Calculated properties

Task: estimate the r2SCAN+rVV10 result for Zr2BrCl3 (P-6m2).
Answer: effective mass of electrons 0.85 m_0

Q: What does r2SCAN+rVV10 give for CaYAgTe3 (P21/m)?
A: The effective mass of electrons is 0.37 m_0.

Task: estimate the r2SCAN+U result for Ba2AmWO6 (C2/m).
Answer: effective mass of electrons 2.00 m_0

Q: What does r2SCAN+rVV10 give for AuS2O6F2 (P-1)?
A: The effective mass of electrons is 13.00 m_0.

Task: estimate the r2SCAN+U result for Fr3Ce(PO4)2 (P-3m1).
Answer: effective mass of electrons 28.00 m_0

Q: What does r2SCAN+rVV10 give for Rb2CdPuSe4 (P2/m)?
A: The effective mass of electrons is 13.00 m_0.

Q: What does r2SCAN+rVV10 give for Cs2B12Br12 (R-3)?
A: The effective mass of electrons is 0.86 m_0.

Task: estimate the r2SCAN+rVV10 result for RbTmZnTe3 (Cmcm).
Answer: effective mass of electrons 0.47 m_0

Q: What does r2SCAN+rVV10 give for Na3TaSe2S2 (Fmm2)?
A: The effective mass of electrons is 1.70 m_0.

Task: estimate the r2SCAN+U result for FeAsO4 (P-1).
Answer: effective mass of electrons 25.00 m_0

Q: What does r2SCAN+rVV10 give for MnSbTe2I (C2/m)?
A: The effective mass of electrons is 0.45 m_0.

Task: estimate the r2SCAN+U result for NiSn(SO4)2 (C2/m).
Answer: effective mass of electrons 11.00 m_0